PbTcO3 (Fd-3m); r2SCAN; intraband plasma frequency 2.37 eV; vF,rms 4.05 ×10⁵ m/s; λ × ρ0 37.5 ×10⁻¹⁶ Ω m²; spin polarisation of the current 88 %
BaMg2CoH8 (P-3m1); r2SCAN; mean Ba Bader volume 26.7 Å³; mean Mg Bader volume 5.5 Å³; mean Co Bader volume 11.5 Å³; mean H Bader volume 9.2 Å³
Au2Ge2La (P4/nmm, no. 129); r2SCAN; orbital-resolved DOS at EF for La 5d (eV⁻¹ per La atom) 0.45; orbital-resolved DOS at EF for La 4f (eV⁻¹ per La atom) 0.093; orbital-resolved DOS at EF for Au 5d (eV⁻¹ per Au atom) 0.097; orbital-resolved DOS at EF for Ge 4s (eV⁻¹ per Ge atom) 0.038; orbital-resolved DOS at EF for Ge 4p (eV⁻¹ per Ge atom) 0.29
AlPd2Sr (R-3m, no. 166); r2SCAN; perceptual lightness L* 77; a* 6; color parameter b* 6; C* (CIELAB color) 9
Bi4Cd2SrYb (I4mm, no. 107); r2SCAN+rVV10; mean Sr Bader volume 20.6 Å³; mean Yb Bader volume 18.6 Å³; mean Cd Bader volume 23.6 Å³; mean Bi Bader volume 37.1 Å³
O6RhRuSr (P312, no. 149); r2SCAN; V/N 13.7 Å³/atom
CeRbSSe (R3m, no. 160); r2SCAN+rVV10; magnetic moment on the cerium atom 1.00 μ_B
FeHfSi2 (Immm, no. 71); r2SCAN; orbital-resolved DOS at EF for Hf 5d (eV⁻¹ per Hf atom) 0.43; orbital-resolved DOS at EF for Fe 3d (eV⁻¹ per Fe atom) 0.81; orbital-resolved DOS at EF for Si 3p (eV⁻¹ per Si atom) 0.14